First-principles data

With RPBE, we obtain for LiTaO3 [R3c] (LiNbO3-type structure, in compression along [0001], other stresses relaxed) a true compressive stress (at 12% compressive strain) of 25.4 GPa. Calculations on the reaction cyclo[CH(SiH)CHCHCHCH]* → cyclo[CH(Si)CHCHCHCH]* + H* on Si-terminated tetragonal MoSi2(112) with rev-vdW-DF2 (remark: the surface itself rearranges; the barrier may be too low, as DFT didn't follow the whole path) yield a Si-H distance in the transition state (breaking bond) of 2.41 Å, a magnitude of the transition state's imaginary frequency (rigid slab) of 220 cm-1, a net Bader charge on the adsorbate in the transition state of -1.65 e and a zero-point correction to the forward barrier of -0.04 eV. Calculations on the reaction Cu(iPr-amd)* → Cu* + iPr-amd* on Al-terminated θ-CuAl2(001) (iPr-amd: N,N'-diisopropylacetamidinate) with optB88-vdW//rev-vdW-DF2 (remark: the same calculation in rev-vdW-DF2 missed its lab check; the saddle has no imaginary mode on a rigid slab) yield an activation barrier from the adsorbed reactant of 0.57 eV and an energy of the transition state relative to the gas-phase reactant of -3.86 eV. Calculations on CO adsorption on Ni-terminated δ-Ni2Si(100), axes ordered b < a < c with detailed balance with unit sticking on RPBE//rev-vdW-DF2 (remark: the same calculation in rev-vdW-DF2 missed its lab check on binding energies) yield a log10 of the desorption rate constant in s⁻¹ (200 °C) of 0.2, a log10 of the desorption rate constant in s⁻¹ (300 °C) of 2.9 and a log10 of the desorption rate constant in s⁻¹ (400 °C) of 4.7. With HSE06-D3(BJ)//r2SCAN+rVV10, we obtain for the reaction Hf-N-H* + Si2Cl6 → Hf-N-Si(SiCl3)Cl2* + HCl (next cycle's ligand exchange; following N-H* + HfCl4 → N-HfCl3* + HCl and then N-HfCl3* + NH3 → N-HfCl2(NH2)* + HCl and then N-HfCl2(NH2)* + NH3 → N-HfCl(NH2)2* + HCl and then N-HfCl(NH2)2* + NH3 → N-Hf(NH2)3* + HCl; the grafted Hf is bonded to one N and two NH2 of the surface; SiCl3 = trichlorosilyl) on NH2/NH-terminated β-Si3N4(0001) (6.0 NH2 nm⁻², 6.0 NH nm⁻²) (1.50 nm² supercell) (remark: not checked against measurements) an adsorption energy before reaction (negative if bound) of -1.98 eV, a reaction energy (from the separated reactants to the separated products) of -0.74 eV and a reaction energy (from the separated reactants to the separated products, at the best site found) of -1.44 eV. With r2SCAN ΔSCF, we obtain for an O atom (neighbours Ga at 1.77 Å (which has 4 O), Ga at 1.86 Å (4 O), In at 2.10 Å (5 O); 3.3 Å from the defect) at an O vacancy (charge +2; the missing O was bonded to 1 In and 2 Ga; nearest metals Ga at 2.1 Å, In at 2.2 Å, Ga at 2.4 Å, Zn at 3.0 Å and Ga at 3.0 Å) in non-crystalline InGaZnO4 formed by cooling at 270 kelvin per picosecond (remark: not checked against measurements; a learned potential made the glass; includes a lasting rearrangement of the glass; without the cell's charged background, about 0.2 eV higher per unit of positive charge) a core-level O 1s binding-energy shift (relative to its element's mean in the defect-free film) of 1.16 eV. With ωB97M-V//ωB97X-D3(BJ), we obtain for the dissociation of RhCl2Br into RhClBr and Cl in the gas phase (remark: not checked against measurements; a ground state's spin is unsure) a bond dissociation energy at 0 K of 2.03 eV. With DFT-r2SCAN, we obtain for F solute atom at the Σ9 (221) symmetric tilt grain boundary about the [1-10] axis in body-centred cubic Mo (most open Mo substitutional site, solute coverage 1/0.89 nm⁻²) (remark: this method missed its lab check; the solute relaxes over 1 Å off that site) a segregation energy from a substitutional site in bulk Mo (negative if bound) of -1.58 eV.